With DFT-r2SCAN, we obtain for BaPt5 (#191) a volume of 19.4 A^3/atom.
Calculations on CoNb2O3 (P4/mmm) with DFT-PBEsol yield a volume of 11.4 A^3/atom.
With DFT-r2SCAN, we obtain for Al2C2Ta2Zr (#166) a volume of 14.7 A^3/atom.
Calculations on Ag4Au9Ga2 (#157) with DFT-r2SCAN yield a volume of 17.2 A^3/atom.